Calculated properties

With r²SCAN+rVV10, we obtain for K2CaZr(C2O4)4·8H2O (I-4) a dE_g/dP of 2.1 meV/GPa, a calculated derivative of the band gap with respect to ln V of -0.06 eV, a calculated derivative of the smallest direct gap with respect to ln V of -0.02 eV and a bulk modulus of elasticity of 31.3 GPa.
Calculations on YZr2In (Cmcm) with DFT-r2SCAN yield a ρ × λ (worst axis) of 68.8 ×10⁻¹⁶ Ω m².